Simulation summary

Calculations on an arsenic dangling bond backed by two Ga atoms and one As atom, near an Al2O3/GaAs(001) (As-terminated) interface (1.6 Å into the GaAs from interface 2, the lower As-terminated (001) face of GaAs against Al2O3, total charge 0, reaction: As• + NH3 → As-NH2 + H) with HISS (remark: one path at one site in one model; the released atom ends up bonded, not free; an end point may not be fully relaxed; more than one step, with one saddle converged; the path dips below its start; the reactants have a lower arrangement; not checked against measurements) yield an Ea (forward) of 0.64 eV. Calculations on a near-interface Si dangling bond with three C neighbours at nitrided SiO2 on the (0001) and (000-1) faces of 4H-SiC (0.7 Å into the 4H-SiC from interface 1, the Si face, (0001), of 4H-SiC against nitrided SiO2, total charge 0, reaction: Si-F + H2O → Si-OH + HF) with HISS (remark: one path at one site in one model; an end point may not be fully relaxed; the path dips below its start; not checked against measurements) yield an Ea (forward) of 1.26 eV and a reaction energy of -0.32 eV. Calculations on an O dangling bond backed by one Hf near the amorphous HfO2/monolayer MoS2 interface (1.4 Å into the amorphous HfO2 from interface 1, total charge 0, reaction: O-H + H′2 → O-H′ + HH′) with RPBE (remark: one path at one site in one model; more than one step, with one saddle converged; not checked against measurements) yield an Ea (forward) of 1.19 eV and an activation energy for the reverse reaction, Ea,r of 1.18 eV.